Within PBEsol, BaAuGa [P213] is found to have a B_0 of 52 GPa.

Within r²SCAN, the (100) surface of SrMg2In6 [Immm] (6.7 Å film) is found to have a computed band gap E_g of 0.0 eV.

Within PBEsol, cubic InAg2Dy [Fm-3m] is found to have a formation energy per atom of -0.4 eV/atom.

Gold at the germanium position (4-fold site) in titanite-type CaGe2O5 [C2/c] (site fraction 1/8) was studied in HSE06, where its cell parameter a equals 6.465 Å, its lattice constant b equals 9.008 Å, its unit cell dimension c equals 6.941 Å and its relative change in volume per atom equals 1.834 %.

Ti substituting for I (site 2 of 4) in NaAuI4O12 [P1] (1 in 8) was studied in vdW-DF-C09, where its cell spin magnetic moment equals 1 μB and its maximum site-projected spin moment equals 0.261 μB.

tetragonal W3VTa2 (110) [P4/mmm] (6.7-Å-thick slab) was studied in HSE12s, where its mean density of states in a window of roughly ±0.2 eV centred on E_F equals 0.846 states/eV per atom.

Within SevenNet-0 (machine-learned potential), orthorhombic AuMgSr (001) [Pnma] (17.8-Å-thick slab) is found to have a surface energy of 0.4 J/m^2.

tetragonal Y2SiS [I41/amd] was studied in PBEsol, where its mean density of states in a window of roughly ±0.4 eV centred on E_F equals 0.289 states/eV per atom, its VRH shear modulus G equals 52.34 GPa, its Young's modulus E in the Hill approximation equals 129.6 GPa, its stiffness matrix element C11 equals 202.9 GPa, its stiffness matrix element C12 equals 24.10 GPa and its stiffness matrix element C13 equals 21.79 GPa.

Within PBEsol, monoclinic Mn2La2CGe2 [C2/m] is found to have a mean density of states in a window of roughly ±0.2 eV centred on E_F of 0.917 states/eV per atom, a VRH shear modulus G of 48.42 GPa, a Young's modulus E in the Hill approximation of 123.5 GPa, a ν (Hill average) of 0.275, a longitudinal wave velocity of the polycrystalline aggregate of 4.665 km/s and a shear sound speed (polycrystalline) of 2.597 km/s.

Cs2CdGeTe4 [I-42m] was studied in TM, where its computed band gap E_g equals 1.0 eV.

monoclinic BiSn4P2 [C2/m] was studied in r²SCAN, where its mean density of states in a window of roughly ±0.4 eV centred on E_F equals 0.354 states/eV per atom.

A neutral platinum antisite on the ruthenium site in orthorhombic Al4PtCo2Ru [Cmmm] (32-atom supercell) was studied in r²SCAN, where its mean outward relaxation of the nearest neighbours around the defect equals 0.060 Å and its largest displacement of a host atom equals 0.061 Å.

Within r²SCAN, orthorhombic CoRu2Mn3As3 [Amm2] is found to have a cell parameter a of 3.650 Å, a lattice constant b of 11.15 Å, a unit cell dimension c of 6.273 Å, a theoretical density of 8.461 g/cm³, an average nearest-neighbor distance of 2.445 Å and a min. internuclear distance of 2.323 Å.

As substituting for P in Pd5ZnP [P4/mmm] (1 in 4) was studied in vdW-DF2, where its mean density of states in a window of roughly ±0.4 eV centred on E_F equals 0.466 states/eV per atom.

tetragonal Ni4CaSi6 [I-42m] was studied in LDA, where its mean density of states in a window of roughly ±0.4 eV centred on E_F equals 0.358 states/eV per atom.

A two-dimensional crystal of rhombohedral Te2As2S [R-3m] (3 monolayers) was studied in r²SCAN+D3(BJ), where its m_e* equals 0.09 mₑ.

monoclinic Zr3S3Se2Te [Cm] was studied in TASK, where its computed minimum vertical band gap equals 0.761 eV.

A neutral missing potassium atom in tetragonal Fe2LaKO6 [P4/mmm] (40-atom supercell) was studied in PBEsol+DMFT, where its largest paramagnetic-state d-shell local moment at long times equals 3.622 μB and its largest instantaneous d-shell magnetic moment equals 3.805 μB.

Within r²SCAN, Ti substituting for Ta in Ta2VO6 [P42/mnm] (1 in 8) (remark: not the ground state) is found to have a cell parameter a of 4.738 Å, a unit cell dimension c of 9.088 Å, an average of the 6 shortest interatomic distances from the doping site of 1.989 Å and a relative change in volume per atom of -1.671 %.

trigonal Sn6MgBa2 (11-20) [P-3m1] (10.4-Å-thick slab) was studied in r²SCAN+D3(BJ)-ATM, where its mean density of states in a window of roughly ±0.2 eV centred on E_F equals 0.411 states/eV per atom.

Within r²SCAN+rVV10, iridium at the copper position in stannite HgCu2SiTe4 (site fraction 1/8) (remark: doubtful: the moment doesn't fit the electron count, so bands are partly filled on this k-mesh) is found to have a cell spin magnetic moment of 0.915 μB and a maximum site-projected spin moment of 0.382 μB.

orthorhombic MoTa2Zr2C5 (010) [Imm2] (9.0-Å-thick slab) was studied in HISS, where its computed band gap E_g equals 0.0 eV.

cubic Ni8N (111) [Fm-3m] (4.1-Å-thick slab) was studied in HSE06 (remark: doubtful: it includes the strain energy of another functional's geometry), where its surface energy equals 1.3 J/m^2.

O substituting for N (next to 6 Zr) in HfZr3N4 [P4/mmm] (1 in 16) was studied in HSE06, where its substitution energy equals -1.2 eV.